| Formula | Space group | System | Method | Volume of the crystal at 800 K, by ab initio dynamics [Å³ per atom] |
|---|---|---|---|---|
| Sc2ZrTlP2S2 | R-3m | temperature: 800, phases: crystal | r2SCAN | 21.70 |
| Ba3Bi2O8 | R-3m | temperature: 800, phases: crystal | r2SCAN | 19.08 |